First-principles data

Within PBE+U, SrV2B2O7 (R32, #155) is found to have an energy of formation of -2.79 eV/atom. Within MACE-MPA-0+D3(BJ) (machine-learned potential), LaYAl2O6 (P4/mmm) is found to have a shear modulus (Hill average) of 129.3 GPa, a Young's modulus (Hill average) of 319.2 GPa, an elastic constant C11 of 349.3 GPa, an elastic constant C12 of 128.5 GPa, an elastic constant C13 of 123.0 GPa and an elastic constant C33 of 353.6 GPa. Within PBE+D3(BJ), In3Bi (Fm-3m, #225) is found to have a volume of 28.3 Å³/atom. Within PET-OMat-S (machine-learned potential), CsCl-type RuTi is found to have a bulk modulus of 206 GPa.